Simulation summary

single silicon atom on the (0001) face of osmium by r²SCAN+rVV10 → nearest Os neighbor distance in the transition-state geometry of the most favorable hop 2.35 Å, vertical distance above the clean surface's outermost atom at the saddle of the minimum-barrier hop 1.87 Å, net atomic charge from Bader analysis at the saddle of the easiest hop 0.70 e, unsigned Hirshfeld spin moment of the adatom in the transition state for the easiest hop 0.00 μ_B